DFT results

Within WC, the scandium titanium carbide Sc2Ti4C3 (space group C2/m) (at the lattice parameters of Zr4Sc2C3) is found to have a near-Fermi-level density of states (DOS, window half-width ≈ 0.2 eV) of 0.854 states/eV per atom.

CoAsS (space group Pmn2_1) (applied [010]–[001] shear of +1.2%) was studied in optB88-vdW, where its near-Fermi-level density of states (DOS, window half-width ≈ 0.2 eV) equals 0.100 states/eV per atom, its E_strain equals 0.795 meV per atom and its shearing stress equals 1.400 GPa.

the molybdenum germanide MoGe2 (space group Fddd) was studied in MS2 (remark: doubtful: it relaxed to a cell whose proportions differ from the given one's by over 8%), where its near-Fermi-level density of states (DOS, window half-width ≈ 0.2 eV) equals 0.392 states/eV per atom.

TiPt4Al3 (space group P4/mmm) (on the lattice of TiRh4Al3) was studied in N12, where its near-Fermi-level density of states (DOS, window half-width ≈ 0.2 eV) equals 0.561 states/eV per atom.

the magnesium yttrium carbide MgY3C (space group Pm-3m) (+3% [110] uniaxial strain) was studied in r2SCAN-L, where its near-Fermi-level density of states (DOS, window half-width ≈ 0.2 eV) equals 1.232 states/eV per atom, its E_strain equals 6.110 meV per atom and its uniaxial stress (tension positive) equals 2.929 GPa.

Ti2CoAl3 (space group P4/mmm) was studied in WC, where its near-Fermi-level density of states (DOS, window half-width ≈ 0.2 eV) equals 0.785 states/eV per atom.

Within DFT (LDA), Ge2TeSe4S2 (space group C2) (-1% uniaxial strain along [010]) is found to have a near-Fermi-level density of states (DOS, window half-width ≈ 0.2 eV) of 0.192 states/eV per atom, an E_strain of 0.495 meV per atom and a uniaxial stress (tension positive) of -0.719 GPa.

Within WC, Pd2CuAl4 (space group P4/mmm) is found to have a near-Fermi-level density of states (DOS, window half-width ≈ 0.2 eV) of 0.279 states/eV per atom.

Within HSEsol, the strontium indium oxide Sr3InO (space group Pm-3m) is found to have a near-Fermi-level density of states (DOS, window half-width ≈ 0.2 eV) of 0.434 states/eV per atom.

Within DFT-HSE06, WNi4Cu (space group F-43m) is found to have a near-Fermi-level density of states (DOS, window half-width ≈ 0.2 eV) of 0.690 states/eV per atom.

Within DFT-PBEsol, In5N2P2As (space group R3m) (+2.4% (0001) biaxial strain) is found to have a near-Fermi-level density of states (DOS, window half-width ≈ 0.2 eV) of 0.086 states/eV per atom, an E_strain of 10.43 meV per atom and an average in-plane stress (tensile positive) of 3.078 GPa.

Within sX-LDA, intermetallic NbZr3 (space group Pmm2) is found to have a near-Fermi-level density of states (DOS, window half-width ≈ 0.2 eV) of 0.972 states/eV per atom and a Fermi velocity averaged over the Fermi surface of 4.117 10⁵ m/s.

In3BN4 (space group P-43m) (external pressure of 9 GPa) was studied in vdW-DF3-opt2, where its near-Fermi-level density of states (DOS, window half-width ≈ 0.2 eV) equals 0.040 states/eV per atom.

Within HSEsol+SOC, Pd2CdZn6 (space group P-62m) is found to have a near-Fermi-level density of states (DOS, window half-width ≈ 0.2 eV) of 0.219 states/eV per atom.

Within rSCAN, the lanthanum palladium zinc germanide LaPdZnGe2 (space group I-4m2) is found to have a near-Fermi-level density of states (DOS, window half-width ≈ 0.2 eV) of 0.243 states/eV per atom.

Within OFR2, Sc3C2 (space group R-3c) is found to have a near-Fermi-level density of states (DOS, window half-width ≈ 0.2 eV) of 0.695 states/eV per atom and an energy relative to the P-3m1 phase of 31.38 meV per atom.